First-principles data

formula; case; method; remark; result
Al(C2H5)Cl2* → Al(C2H5)Cl* + Cl* step on the (001) face of Al/Cu-terminated η2-CuAl, indexed with b < c < a; -; rev-vdW-DF2; this method puts whole depositions too far uphill; reaction energy for separately adsorbed reactants and products 0.23 eV
beta-Si3N4 (0001) surface, 6.0 NH2/nm² + 6.0 NH/nm²; reaction Co(CO)3(NO) → Co(CO)2(NO)* + CO (neutral ligand's displacement), 1.50 nm² simulation cell; RPBE//r²SCAN+rVV10; "not checked against measurements; a higher saddle may lie on the way"; "activation energy from the adsorbed state 1.31 eV; energy of the transition state above the separated reactants 1.56 eV; reverse barrier from the adsorbed products 0.53 eV; overall energy barrier including desorption (largest rise from any state to a later one) 1.56 eV"